Calculated properties

Compound  System  Theory  Remark  Silicon–hydrogen bond length [angstrom]  Shortest Si-Si bond distance [angstrom]  d_max(Si–Si) [angstrom]  Surface–adsorbate Si–Si bond distance [angstrom]
2×1-reconstructed Si(100) slab with both atoms of every dimer singly H-terminated  surface Si atom (bonded to H and 2 Si, and to Si of the adsorbate; 0.6 Å above the adsorbate-free surface's top heavy atom) beside reacted SiCl2 (inserted into a surface Si-Si bond), coverage 0.85 per nm²  r²SCAN+rVV10  other products may be lower  1.49  2.35  2.39  2.25